| compound | symmetry | case | theory | net magnetic moment μ [Bohr magnetons per atom] |
|---|---|---|---|---|
| Ni3Pt4Cu | P4/mmm | +3% uniaxial strain along [001] | GAM | 0.48 |
| monoclinic CoCu3Ni4 | P2/m | - | r²SCAN | 0.48 |